crystal  symmetry  system  functional  (S²σ/τ)_max at room temperature [×10¹⁰ W/(m K² s)]  (S²σ/τ)_max at T = 600 K [×10¹⁰ W/(m K² s)]  (S²σ/τ)_max at T = 900 K [×10¹⁰ W/(m K² s)]
Hg2MgS3  Cmc2_1, orthorhombic  conduction-band electrons  HSE06+SOC  1.7  4.6  8.2